Computed values

Crystal  Space group  System  Functional  Result
Ga<sub>2</sub>BAs<sub>3</sub>  P3m1  -1% biaxial strain parallel to (0001)  DFT-r2SCAN  total energy per atom referenced to zero strain 2.492 meV/atom; average in-plane stress (σ<sub>xx</sub> + σ<sub>yy</sub>)/2 (tensile > 0) -1.969 GPa
Cd3BeZnSeTe4  C222  -  DFT-PBE  hole effective mass (harmonic mean over directions) 0.203 m₀